DFT results

formula & case & functional & ¹³C Fermi contact term a [MHz] & ¹³C anisotropic hyperfine parameter b (A∥ = a + 2b) [MHz] & integrated spin magnetization in the atom's Voronoi volume [electrons] & atomic s spin population ρs (PAW sphere) [electrons] & p-orbital spin population in the atom's PAW sphere [electrons] \\
\hline
4H-silicon carbide & complex of interstitial nitrogen and titanium on the silicon site, 4H polytype, charge +2, spin 1/2, on the quasi-cubic site of Si, about Cs symmetry, nucleus: C with 4 Si at 1.83 to 1.89 Å, 2.69 Å from the atom with the most spin, mean of 2 alike & DFT-HSE06 & 10.7 & 2.37 & 0.018 & 0.002 & 0.011 \\